Compound & Space group & System & Method & Remark & Result & lab value \\
\hline
L12 Pd$_3$Co & - & - & r2SCAN+rVV10 & - & magnetization M 0.80 μB per atom & Pd3Co (phase not stated): saturation moment per atom = 0.84 μB \\
trigonal Sn$_2$ZrS$_3$Se$_3$ & P3m1, no. 156 & -0.5% biaxial strain in the (0001) plane & DD-r2SCANH & - & computed band gap 1.39 eV & - \\
orthorhombic NbTiC$_2$ & Pmm2, no. 25 & - & DFT-HSE06 & - & average DOS within approximately ±0.2 eV of the Fermi level 0.553 states/eV per atom; mean Fermi speed 3.415 10⁵ m/s & - \\
orthorhombic Au$_2$GeS$_3$ & Cmc2$_1$, no. 36 & - & DFT-PBEsol & - & orientationally averaged effective hole mass (harmonic average) 0.626 m0; G$_H$ 7.26 GPa; VRH Young's modulus 18.46 GPa; Hill-averaged Poisson ratio 0.271; polycrystalline longitudinal sound velocity 1.886 km s⁻¹ & - \\
tetragonal CoNb$_2$Ta$_2$ & I4/mmm, no. 139 & - & DFT (LDA) & - & average DOS within approximately ±0.4 eV of the Fermi level 0.922 states/eV per atom & - \\
tetragonal Mn$_8$Pd & I4/mmm, no. 139 & on the lattice of PdNi8 & optB88-vdW & - & average DOS within approximately ±0.2 eV of the Fermi level 1.319 states/eV per atom & - \\
trigonal Al$_3$In$_3$Sb$_2$As$_4$ & P3m1, no. 156 & at 2 GPa & DFT-PBEsol & without LO-TO splitting & top zone-centre optical mode 374 1/cm & - \\
tetragonal SnGeP$_2$ & I$\bar{4}$2d, no. 122 & - & DFT-PBEsol & doubtful: the cell is unstable against strain in DFT & C$_{11}$ 95.16 GPa; C$_{12}$ 49.80 GPa; C$_{13}$ 34.02 GPa; C$_{33}$ 38.70 GPa; C$_{44}$ 19.61 GPa & - \\